## PdSnSe4 (space group P2/m, no. 10), isolated sheet, 1 ML
TM results
ionization potential: 5.71 eV

## PbMnBr4 (space group P2/m)
rVV10 results
bulk modulus: 21 GPa

## Zr4Al (space group I4/m, no. 87), (001) facet, film 8.5 angstroms in thickness
EAM (force field) results
surface energy: 1.29 J/m2

## TiPdSi (space group Pnma, no. 62), point defect Bi_Ti, 1-in-8 replacement
DFT-r2SCAN results
lattice constant a: 6.426 Å
lattice constant b: 3.839 Å
lattice constant c: 7.464 Å
mean distance from the doped site to its 15 nearest neighbours: 3.064 Å
change in volume per atom: 4.200 %

## K6AsBi (space group P-6m2), (11-20) surface, 11.9 Å film
DFT-HSE06 results
ionization potential: 2.62 eV

## La3Pd2Ag (space group R-3c, no. 167), (11-20) facet, film 7.7 angstroms in thickness
DFT-r2SCAN results
remark: doubtful: the cells may differ in a second way, such as a distortion that only some of them made, so their differences needn't come from the stated change
density of states within about 0.2 eV of the Fermi level: 1.027 states/eV per atom

## BaZnCr2O8 (space group R-3, no. 148)
DFT-HSE06 results
calculated widest gap near the Fermi level: 4.292 eV
calculated gap between filled and empty levels: 4.292 eV

## Pb2SnSe3 (space group Cmmm, no. 65), (100) facet, film 9.1 angstroms in thickness
HISS results
electron affinity: 3.57 eV

## Ba2PtCu (space group R3m, no. 160)
DFT-PBEsol results
elastic constant C33: 21.16 GPa
elastic constant C44: 2.52 GPa
Poisson's ratio (Hill average): 0.334
longitudinal speed of sound in a polycrystal: 2.165 km/s
transverse speed of sound in a polycrystal: 1.081 km/s
elastic Debye temperature: 110.5 K

## alpha-RbN3
DFT-HSE06 results
calculated widest gap near the Fermi level: 5.551 eV
calculated gap between filled and empty levels: 5.551 eV

## Ba2CuZnO4 (space group P4/mmm, no. 123)
PBEsol+DMFT results
largest lasting moment of a d shell in the paramagnet: 0.466 μB
largest instantaneous moment of a d shell: 0.855 μB

## NbMoN2 (space group P-6m2)
WC results
density of states within about 0.4 eV of the Fermi level: 0.434 states/eV per atom

## Rb2OsO2F4 (space group C2/m, no. 12)
DFT-HSE06 results
lattice constant a: 10.24 Å
lattice constant b: 6.183 Å
lattice constant c: 4.911 Å

## Pb2CdSn2S5 (space group R-3m, no. 166), (11-20) facet, film 6.1 angstroms in thickness
DFT-HSE06 results
electron affinity: 4.37 eV

## Zr6RuTeSe (space group P-6, no. 174)
PET-OMat-S (machine-learned potential) results
transverse speed of sound in a polycrystal: 2.403 km/s
elastic Debye temperature: 291.0 K

## MgCd5Te6 (space group P-4m2, no. 115), point defect Sb_Te (site 1 of 3), 1-in-12 replacement
DD-PBE0 results
remark: doubtful: the moment doesn't fit the electron count, so bands are partly filled on this k-mesh
calculated gap between filled and empty levels: 0.000 eV
net spin moment of the cell: 0.500 μB
largest spin moment on one atom: 0.176 μB